Computed values

Compound, Symmetry, System, Theory, Remark, Result
full-Heusler ZrCo2Ga, -, (001)-plane biaxial strain: -2%, LDA, -, magnetization M 0.00 μB/atom
HfNi2Ru4Zn, #38, (001)-plane biaxial strain: -2.25%, HSEsol, -, V/N 13.0 Å³ per atom
Sn4S5Se2Te, #156, under uniaxial strain of -0.75% in the [11-20] direction, rev-vdW-DF2, -, "near-Fermi-level density of states (DOS, window half-width ≈ 0.4 eV) 0.191 states/eV per atom; elastic strain energy 0.341 meV/atom; uniaxial stress σ (positive in tension) -0.589 GPa"
Sr2TaNO3, #71, at 2 GPa, r²SCAN, doubtful, hole eff. mass (directional harmonic avg.) 0.357 m0
HfH2Te2, C2/m, -, LDA, -, "near-Fermi-level density of states (DOS, window half-width ≈ 0.2 eV) 0.170 states/eV per atom"
LaCrCl2F4, I4/mmm, spins ferromagnetic, PBEsol, -, V/N 22.4 Å³ per atom
Ca3Mg2Cu2P4, P-3m1, -, GW (G0W0 from HSE06), -, absorption edge at α = 10 μm⁻¹ 2.730 eV; reflectivity at 589 nm 29.70 %; index of refraction n for 589 nm light 3.395; Im(ñ) at 589 nm 0.006; index of refraction n for 193 nm light 2.090; Im(ñ) at 193 nm 2.220
Ti8CoIr, #11, strained +2.25% in shear between [001] and [100], PET-MAD-S 1.6 (machine-learned potential), -, elastic strain energy 1.379 meV/atom; shear component of the stress tensor 1.235 GPa
Ba5SrTi4O14, Amm2, at 4.5 GPa, LAK, -, calculated bandgap energy 2.53 eV
Pb4Sn2SeTe5, #156, -, r2SCANh, -, calculated bandgap energy 0.86 eV
Al2F3, #12, cell parameters taken from In2F3, GW (G0W0 from r2SCAN), -, calculated bandgap energy 1.12 eV
Ga7AlSe5S3, #156, at 1 GPa, MACE-MPA-0+D3(BJ) (machine-learned potential), -, V/N 22.9 Å³ per atom
C10H8BrNO2S, #2, -, rVV10, -, compression modulus 12 GPa
Pb2Cd2SeTe3, #25, -, PET-MAD-S 1.6 (machine-learned potential), -, formation energy from the elements -0.50 eV/atom
Ag5Au2, #12, (100)-plane biaxial strain: +2%, SCAN+rVV10, -, "near-Fermi-level density of states (DOS, window half-width ≈ 0.2 eV) 0.261 states/eV per atom"
C6H10Br2HgN2S4, #2, at 6 GPa, rVV10, -, calculated E_g^dir 2.328 eV
Cu2InSn, Amm2, -, LDA, doubtful: it includes the strain energy of another functional's geometry, formation energy from the elements 0.06 eV/atom
Zr4Ru, #166, cell parameters taken from Ti4Ru, r²SCAN, -, "near-Fermi-level density of states (DOS, window half-width ≈ 0.2 eV) 0.628 states/eV per atom"
Ga3B2SbN3As3, #157, -, MACE-MPA-0 (machine-learned potential), without LO-TO splitting, top zone-centre optical mode 560 cm⁻¹
HfSi6C7, #44, -, r²SCAN, -, formation energy from the elements -0.28 eV/atom
InAu2Al2P5, C2221, -, r²SCAN, -, "near-Fermi-level density of states (DOS, window half-width ≈ 0.4 eV) 0.380 states/eV per atom"
FrRbNaSb, #164, -, PBEsol, -, softest optical mode frequency at q = 0 (negative if unstable) 30.16 cm⁻¹
HfZr2S6, #162, cell parameters taken from HfTi2S6, rev-vdW-DF2, -, modulus of rigidity (Hill average) 38.62 GPa; Hill-averaged Young's modulus 96.52 GPa; elastic constant C11 182.0 GPa; elastic constant C12 47.94 GPa; elastic constant C13 21.28 GPa
WSnTe4, Cm, -, rVV10, -, "near-Fermi-level density of states (DOS, window half-width ≈ 0.2 eV) 0.565 states/eV per atom"